Computed values

Cu$_{4}$In intermetallic (Imma, #74) / r2SCAN / mean atomic volume 13.4 Å3/atom
Ti3Mo2Tc3 (Immm) / r2SCAN / E$_{form}$ -0.46 eV per atom
cesium barium iodide Cs$_{4}$BaI$_{6}$ (R$\bar{3}$c, #167), (11$\bar{2}$0) surface plane / r2SCAN+rVV10 / surface formation energy 0.15 J/m²
nickel oxide Ni$_{7}$O$_{8}$ (Fm$\bar{3}$m, #225), (1 0 0) surface plane / HSE06, as a correction to r2SCAN+U+rVV10 / ionization potential from the HSE06 hybrid functional 6.40 eV / electron affinity χ of the lowest-energy surface calculated with HSE06 3.92 eV
Ca$_{4}$PdCu$_{3}$ intermetallic (Pm, #6) / r2SCAN / magnetization M 0.00 μ_B/atom
Sm$_{2}$Fe$_{15}$Co$_{2}$ intermetallic (Cm, #8), (0 0 1) surface plane / r2SCAN / surface formation energy 1.89 J/m²
Ho6CoSb2 (P-62m) / r2SCAN (remark: 4f moments left out) / maximum atomic magnetic moment μ$_{max}$ 1.19 μB / magnetic polarization J 0.16 T / abs((N_↑ − N_↓)/(N_↑ + N_↓)) at E$_{F}$ 28 % / energy of the lowest non-ferromagnetic order relative to the ferromagnetic state 78 meV per magnetic atom
KScO2 (R-3m) / HSE06 / calculated E$_{g}$ (direct) 5.90 eV / D$_{calc}$ 3.53 g/cc / formation energy with respect to competing phases -87 meV per atom; vs lab value: density 3.46 g/cm³ (α-NaFeO2 type, powder)